First-principles data

Formula & Case & Functional & Remark & Result \\
\hline
V_O–H complex near the a-Al$_{2}$O$_{3}$/a-InGa$_{3}$Zn$_{2}$O$_{8}$ interface & z = 5.2 Å into amorphous Al$_{2}$O$_{3}$, with z = 0 at interface 1 & r2SCAN & one site in one model; the passivant doesn't stay bonded at the defect; the same calculation in HSE06 missed its lab check & Fermi level above the amorphous InGa$_{3}$Zn$_{2}$O$_{8}$ VBM at which charge states +3 and +1 have equal formation energy 1.62 eV \\
an O vacancy near the interface of amorphous HfO2 on amorphous InGa3Zn2O8 & 5.5 Å into the amorphous HfO2 from interface 2, at a site bonded to 4 Hf & TASK & one site in one model; a nearby site is lower; a lower state of another sort isn't counted; a lower structure may be missing; the same calculation in HSE06 missed its lab check & Fermi level above the amorphous InGa$_{3}$Zn$_{2}$O$_{8}$ VBM at which charge states +2 and +1 have equal formation energy 2.55 eV \\